According to r2SCAN ΔSCF, a Zr atom (bonded to 5 O at 2.08 to 2.18 Å, 1 F at 2.24 Å and 1 N at 2.73 Å; bonded to the added F; 2.7 Å into the amorphous ZrO2 from the electrode's outer plane) at F on O's site (1.9 Å into the amorphous ZrO2 from the electrode's outer plane) in a stack of TiN(001)/a-ZrO₂/TiN(001) (+5.2 O/nm²) (remark: atoms' shifts narrowly missed their lab check; one small model of the interface; a final state screened by an electron from the metal, up to 1 eV under the poorly screened one; the oxide's binding energies are probably too high) has a Zr 3d core-level shift relative to the free ZrF₄ molecule (solid BE from EF, molecular BE from E_vac) of -8.80 eV.